At the DFT-LDA level, a two-dimensional (2D) nanosheet of lithium gallium chloride LiGaCl4 [C2/m, monoclinic] (2-layer-thick film) shows an electron affinity (EA) of 4.90 eV.
At the optB88-vdW level, a sheet of WMoSe4 [Pmmn] (2 layers) shows a cleavage energy Ecl of 0.42 J m⁻².
According to GGA-PBE, the titanium molybdenum nitride TiMoN2 [P-6m2, hexagonal] has an elastic modulus C13 of 173.6 GPa, an elastic modulus C33 of 547.7 GPa and an elastic modulus C44 of 133.6 GPa.
At the GGA-PBEsol level, chalcopyrite CuGaSe2 (ε_biaxial = -1.6%, strain plane (001)) shows a calculated highest occupied to lowest unoccupied eigenvalue gap of 0.169 eV.